First-principles data

r2SCAN meta-GGA gives CsAgF$_{6}$ (space group R$\bar{3}$, No. 148) a ΔE for F$_{2}$ release of 0.65 eV per molecule and a first-step weight loss due to F$_{2}$ release of 10.7 %.
r2SCAN meta-GGA predicts that RbNaPbF$_{6}$ (space group P312, No. 149) has a ΔE for F$_{2}$ release of 3.72 eV per molecule and a first-step weight loss due to F$_{2}$ release of 4.4 %.
r2SCAN meta-GGA predicts that DyCuF$_{6}$ (space group I4/m, No. 87) has a ΔE for F$_{2}$ release of 2.08 eV per molecule and a first-step weight loss due to F$_{2}$ release of 5.6 %.
r2SCAN meta-GGA predicts that SrRhF$_{7}$ (space group P2$_{1}$, No. 4) has a ΔE for F$_{2}$ release of 0.98 eV per molecule and a first-step weight loss due to F$_{2}$ release of 5.9 %.